[HSE06 hybrid DFT] AuKSe in #63, mercury replacing gold (Hg_{Au}), substituted fraction x = 1/8 (remark: doubtful): computed largest E_g near the Fermi energy = 0.771 eV